Rh4Zn3Ga (P4/mmm)
functional: DFT-r2SCAN
Re(ε) at 633 nm: 0.54
imaginary relative permittivity (2nk) at 633 nm: 14

Al3Ta (Pmmn)
functional: DFT-r2SCAN
Re(ε) at 633 nm: 20
imaginary relative permittivity (2nk) at 633 nm: 27